{"compound": "La4ZnGaN", "space_group": "Cmcm", "method": "DFT (r2SCAN)", "R(450 nm) [%]": 52, "R(550 nm) [%]": 53, "R(633 nm) [%]": 53, "R(650 nm) [%]": 53}
{"compound": "YAu2Al3", "space_group": "P6/mmm", "method": "DFT (r2SCAN)", "R(450 nm) [%]": 62, "R(550 nm) [%]": 57, "R(633 nm) [%]": 60, "R(650 nm) [%]": 61}
{"compound": "Zr2MoRu5B2", "space_group": "P4/mbm", "method": "DFT (r2SCAN)", "R(450 nm) [%]": 57, "R(550 nm) [%]": 57, "R(633 nm) [%]": 58, "R(650 nm) [%]": 59}
{"compound": "YMgZn", "space_group": "P63/mmc", "method": "DFT (r2SCAN)", "R(450 nm) [%]": 49, "R(550 nm) [%]": 50, "R(633 nm) [%]": 49, "R(650 nm) [%]": 48}
{"compound": "UCoAl", "space_group": "P-62m", "method": "DFT (r2SCAN)", "R(450 nm) [%]": 55, "R(550 nm) [%]": 56, "R(633 nm) [%]": 59, "R(650 nm) [%]": 59}
{"compound": "La4RuAg2", "space_group": "C2/m", "method": "DFT (r2SCAN)", "R(450 nm) [%]": 52, "R(550 nm) [%]": 52, "R(633 nm) [%]": 54, "R(650 nm) [%]": 55}
{"compound": "YZn3Mn4O12", "space_group": "Im-3", "method": "r2SCAN+U", "R(450 nm) [%]": 20, "R(550 nm) [%]": 25, "R(633 nm) [%]": 25, "R(650 nm) [%]": 25}
{"compound": "CaCo2SiB", "space_group": "I4mm", "method": "DFT (r2SCAN)", "R(450 nm) [%]": 37, "R(550 nm) [%]": 41, "R(633 nm) [%]": 43, "R(650 nm) [%]": 44}
{"compound": "Ta5Ir4Au", "space_group": "P4/mmm", "method": "DFT (r2SCAN)", "R(450 nm) [%]": 54, "R(550 nm) [%]": 50, "R(633 nm) [%]": 42, "R(650 nm) [%]": 41}
{"compound": "SrAu2Ge2", "space_group": "I4/mmm", "method": "DFT (r2SCAN)", "R(450 nm) [%]": 52, "R(550 nm) [%]": 46, "R(633 nm) [%]": 43, "R(650 nm) [%]": 43}
{"compound": "Ta14NbSn", "space_group": "Cmmm", "method": "DFT (r2SCAN)", "R(450 nm) [%]": 45, "R(550 nm) [%]": 49, "R(633 nm) [%]": 57, "R(650 nm) [%]": 58}
{"compound": "CaPd4ZnSb2", "space_group": "R-3m", "method": "DFT (r2SCAN)", "R(450 nm) [%]": 42, "R(550 nm) [%]": 53, "R(633 nm) [%]": 55, "R(650 nm) [%]": 55}
{"compound": "Mg5Zr3", "space_group": "P4/mmm", "method": "DFT (r2SCAN)", "R(450 nm) [%]": 75, "R(550 nm) [%]": 80, "R(633 nm) [%]": 81, "R(650 nm) [%]": 81}
{"compound": "La8Te4SeS3", "space_group": "R-3m", "method": "r2SCAN+rVV10", "R(450 nm) [%]": 19, "R(550 nm) [%]": 16, "R(633 nm) [%]": 33, "R(650 nm) [%]": 40}
{"compound": "CaSc4Ag5", "space_group": "P4/mmm", "method": "DFT (r2SCAN)", "R(450 nm) [%]": 38, "R(550 nm) [%]": 38, "R(633 nm) [%]": 48, "R(650 nm) [%]": 51}
{"compound": "Ni4CuZn3", "space_group": "R-3m", "method": "DFT (r2SCAN)", "R(450 nm) [%]": 44, "R(550 nm) [%]": 58, "R(633 nm) [%]": 63, "R(650 nm) [%]": 64}
{"compound": "Mg5Al9", "space_group": "R-3m", "method": "DFT (r2SCAN)", "R(450 nm) [%]": 85, "R(550 nm) [%]": 84, "R(633 nm) [%]": 84, "R(650 nm) [%]": 83}
{"compound": "Hf2Pd9Sb", "space_group": "P4/mmm", "method": "DFT (r2SCAN)", "R(450 nm) [%]": 60, "R(550 nm) [%]": 58, "R(633 nm) [%]": 57, "R(650 nm) [%]": 56}
{"compound": "Y3Rh3InSn2", "space_group": "Amm2", "method": "DFT (r2SCAN)", "R(450 nm) [%]": 50, "R(550 nm) [%]": 48, "R(633 nm) [%]": 45, "R(650 nm) [%]": 44}
{"compound": "SrPd2Al9", "space_group": "P6/mmm", "method": "DFT (r2SCAN)", "R(450 nm) [%]": 67, "R(550 nm) [%]": 65, "R(633 nm) [%]": 64, "R(650 nm) [%]": 63}
{"compound": "TiTaNi", "space_group": "Fmmm", "method": "DFT (r2SCAN)", "R(450 nm) [%]": 55, "R(550 nm) [%]": 61, "R(633 nm) [%]": 64, "R(650 nm) [%]": 64}
{"compound": "Ta3S2", "space_group": "I4/mmm", "method": "r2SCAN+rVV10", "R(450 nm) [%]": 42, "R(550 nm) [%]": 55, "R(633 nm) [%]": 58, "R(650 nm) [%]": 59}
{"compound": "W5Mo4", "space_group": "C2/m", "method": "DFT (r2SCAN)", "R(450 nm) [%]": 54, "R(550 nm) [%]": 57, "R(633 nm) [%]": 58, "R(650 nm) [%]": 57}
{"compound": "Li4Hg3Bi", "space_group": "I4/mmm", "method": "DFT (r2SCAN)", "R(450 nm) [%]": 74, "R(550 nm) [%]": 75, "R(633 nm) [%]": 74, "R(650 nm) [%]": 74}